DFT results

Calculations on an extra Cu atom in amorphous MgSiO3 (Fermi level at mid-gap) with PBEsol on r2SCAN geometries (remark: not checked against measurements; a learned potential made the glass) yield a most stable charge state of 1 e. Calculations on the aqueous conversion of [Y(C3H2O4)(H2O)5]⁺ (capped trigonal prismatic, singlet, ligand bound by 2 carboxyl O) to [Y(C3H2O4)(H2O)7]⁺ (square antiprismatic, singlet, ligand bound by 1 carboxyl O) (balanced by liquid water; ligand, in any protonation state: malonate) with ωB97M-V/SMD//B3LYP-D4 with 12 explicit outer waters and a learned potential's vibrations (remark: not checked against measurements; unsure by about 10 kJ/mol) yield a standard Gibbs energy change at 25 °C of 20.0 kJ/mol. Calculations on zinc and silicon co-doped GaN, hexagonal BN-like polymorph with planarity enforced, 25% and 25% of cation sites respectively (fully relaxed, single Ga24Zn12Si12N48 SQS) with PBEsol (remark: not checked against measurements) yield a lattice constant a of 3.264 Å and a lattice constant c of 4.634 Å. With HSE06, we obtain for a complex of a substitutional N impurity at the O site and an O-site vacancy in rutile tin(IV) oxide (#136) (lowest-energy configuration for each charge state) (remark: not checked against measurements) a transition level above valence band (+2/+1) of 1.39 eV, a pressure coefficient of the transition level's height above the valence band (+2/+1) of -5 meV/GPa and a pressure coefficient of the transition level's depth below the conduction band (+2/+1) of 60 meV/GPa. Calculations on the band of the antisymmetric C-H stretch of CH2 bonded to C and Si (mixed with the antisymmetric C-H stretch of CH2 bonded to two C; one mode per cell) at the reacting site after the step O-H* + Si(nPr)Cl3 → O-Si(nPr)Cl2* + HCl on SiO2 (amorphous, surface OH: 4.1 nm⁻²) (in-plane cell area of 1.5 nm²) with PBEsol (remark: such values missed their lab check in r2SCAN+rVV10; one small patch, and a learned potential made the glass; the product may have lower forms) yield a harmonic wavenumber of 2995 cm-1. Calculations on interstitial H in amorphous In-Zn-O with an In/Zn atomic ratio of 1/1 (sample #2 (162 atoms), Fermi level at the CBM, relative to ½H2) with HSE06 (relaxed in HSE06) (remark: a learned potential made the glass; not checked against measurements) yield a formation energy at the most stable site (charge +1) of -1.32 eV and a formation energy at the most stable site (charge -1, counting only the hydride at -1) of 0.83 eV. Calculations on an isolated C⁰–Os⁰ atom pair (lowest electronic state found, unrestricted calculation) with scalar-relativistic r2SCAN (remark: spin-contaminated, so the true ground state's may differ) yield a net number of unpaired spins (0.7 Å apart) of 0.00 and a net number of unpaired spins (0.8 Å apart) of 0.00. With r2SCAN+rVV10, we obtain for the band of the Hf-O stretch of O bonded to C and Hf (mixed with the torsion of NH2 bonded to Si; one mode per cell) at the reacting site after the step N-H* + Hf(MeCp)2Me(OMe) → N-Hf(MeCp)2(OMe)* + CH4 on β-Si3N4(0001) with 6.0 NH2/nm² and 6.0 NH/nm² (in-plane cell area of 1.5 nm²) (remark: the product may have lower forms; less sure, as it couples to atoms that were held) a share of the named motion in the band of 60 %. Calculations on tetragonal Ni2YSi2 (#139) with RPBE + Boltzmann transport (remark: the same calculation in r2SCAN missed its lab check) yield a phonon-limited resistivity at 295 K (along a) of 22.1 μΩ cm, a phonon-limited resistivity at 295 K (along c) of 12.0 μΩ cm and a phonon-limited resistivity at 295 K (averaged over directions) of 17.3 μΩ cm. With r2SCAN, we obtain for Cl-for-O substitution in a monoclinic HfO2(010) stack with W(110) electrodes on both sides (1.9 Å from the outermost atomic plane of the electrode at interface 1, coordinated by 1 Hf and 2 W, 9.4×10¹³ cm⁻²) (remark: one site in one model; includes another atom's leaving its site; only its sign was checked against measurements) a shift of the electron barrier (positive if the effective work function rises) of 0.03 eV. Calculations on a complex of a substitutional Sb atom and a substitutional Zn atom in diamond cubic elemental silicon (#227) (charge 0, spin 1/2, about Cs symmetry, nucleus: Zn with 3 Si at 2.32 to 2.40 Å and 1 Sb at 2.57 Å, part of the defect, 2.39 Å from the atom with the most spin) with PBEsol on HSE06 geometries (remark: probably depends on the cell's size; the isotropic part lacks core polarization) yield an isotropic ⁶⁷Zn hyperfine coupling a of -5.01 MHz and an axial ⁶⁷Zn hyperfine coupling b (A∥ = a + 2b) of 7.16 MHz. Calculations on an As interstitial defect in zinc-blende indium monoantimonide with HSE06 (remark: a lower state may be missing; this method missed its lab check) yield a highest stable charge of 1 e and a lowest stable charge of 0.00 e. With optB86b-vdW on r2SCAN geometries, we obtain for vacancy-mediated migration of Co in hexagonal molybdenum monocarbide (#187) (replacing carbon, with a carbon-site vacancy as its partner) (remark: the same calculation in r2SCAN missed its lab check) an activation energy of diffusion at a fixed vacancy concentration of 1.68 eV. Calculations on the aqueous equilibrium [ZnF3(H2O)2]⁻ + F⁻ ⇌ [ZnF4]²⁻ + 2 H2O with ωB97M-V/SMD//B3LYP-D4 with 12 explicit outer waters (remark: this method missed its lab check; the method's mean absolute error on like measurements is 1.8 log units) yield a log10 of the binding constant at 25 °C of -3.7 and a standard Gibbs energy of reaction at 25 °C of 21.4 kJ/mol. With scalar-relativistic MP2, we obtain for an isolated P⁰–Zn⁰ atom pair (pair energy minus the sum of the isolated-atom energies, lowest state found) (remark: not checked against measurements) an interaction energy (1.1 Å apart) of 41.26 eV, an interaction energy (1.2 Å apart) of 27.18 eV, an interaction energy (1.3 Å apart) of 17.83 eV, an interaction energy (1.4 Å apart) of 11.49 eV, an interaction energy (1.5 Å apart) of 7.218 eV and an interaction energy (1.6 Å apart) of 4.405 eV. With r2SCAN, we obtain for interstitial H next to interstitial H in HfO2 (Pca21) (charge 0, C1 symmetry, atom: one of the defect's two H, with 1 H and 3 Hf as neighbours) a single-atom (Einstein) wavenumber (stiffest axis, with all other atoms held) of 3015 cm-1, a single-atom (Einstein) wavenumber (middle axis, with all other atoms held) of 924 cm-1 and a single-atom (Einstein) wavenumber (softest axis, with all other atoms held) of 591 cm-1. Calculations on the gas-phase reaction cyclo[CH2CH2CH2CH2CH2CH2CHCH] → cyclo[CH2CH2CH2CH2CHCHCHCH] + H2 with ωB97M(2)//PBE0-D3(BJ) (remark: not checked against measurements) yield a reaction enthalpy at 298 K of 93.1 kJ/mol. With ωB97X-D3(BJ), we obtain for gaseous SiHMeCl2⁺ (doublet, cation of: dichloro(methyl)silane) a Si-H distance (center to ligand) of 1.468 Å, a Si-C distance of 2.183 Å, a Si-Cl distance (center to ligand) of 1.974 Å, a C-Si-Cl angle of 101 degrees, a C-Si-H angle of 97 degrees and a Cl-Si-Cl angle of 117 degrees. Calculations on a (2 0 1)-oriented orthorhombic titanium monosilicide surface (#62) (outer planes as cut: TiSi/Si/Si/TiSi at depths of 0.0/0.6/0.9/1.5 Å, axes: 6.5 × 3.6 × 5.0 Å) with rev-vdW-DF2 (remark: not checked against measurements) yield a work function of 4.21 eV. Calculations on an isolated pair of neutral Ne and As atoms (lowest electronic state found, relative to the separate atoms) with scalar-relativistic Hartree-Fock (remark: not checked against measurements) yield an interaction energy (2.8 Å apart) of 0.211 eV, an interaction energy (3 Å apart) of 0.115 eV and an interaction energy (3.25 Å apart) of 0.053 eV. With r2SCAN+rVV10, we obtain for the etch step (*Ge)(*Si)SiF2 + F2(g) → (*Si)SiF3 + *GeF (F2 breaking the Si-Ge back bond; once the site has reacted with 1 F2) on Si0.5Ge0.5(100)-(2×1), with one F on each dimer atom (one Si at the site starts with bonds of 1.59 and 1.59 Å to F, 2.34 Å to another Si and 2.38 Å to Ge, simulation cell of 1.22 nm²) (remark: one random arrangement of the alloy) a zero-point correction to the adsorption energy before reaction of 0.02 eV and a zero-point correction to the reaction energy (from the separated reactants to the product) of 0.07 eV. With r2SCAN, we obtain for an In atom (bonded to 6 O; 2.47 Å from the defect) at interstitial H (charge -1; as H on metal; nearest metals Zn at 1.6 Å, In at 2.3 Å, In at 2.5 Å, Zn at 2.8 Å and In at 3.1 Å) in a-InZnO (In:Zn = 1:2) (remark: such values missed their lab check, which had only other elements; a learned potential made the glass; the structure isn't a minimum in HSE06; usually not the lowest form at this charge; includes a lasting rearrangement of the glass) a quadrupole coupling C_Q of ¹¹⁵In of 159 MHz and a field-gradient asymmetry η of 0.80. With RPBE ΔSCF on r2SCAN+rVV10 geometries, we obtain for a Br atom (bonded to 3 Ru of the surface) of reacted Br2 (split into 2 × Br (on Ru)) on Ru(0001), with a full layer of H in fcc hollows (coverage 0.99 per nm²) (remark: not checked against measurements; other products may be lower) a core-level Br 3d5/2 binding-energy shift (relative to Br bonded to Br in gaseous Br2, after adding the adsorbate-free surface's work function) of -3.45 eV. Calculations on the gas-phase dissociative ionization e⁻ + benzotriazole → C6H4N3 (SMILES c1ccc2c(c1)[N]N=N2) + H⁺ + 2 e⁻ with ωB97M-V//ωB97X-D3(BJ) yield a thermochemical threshold energy at 0 K of 17.92 eV.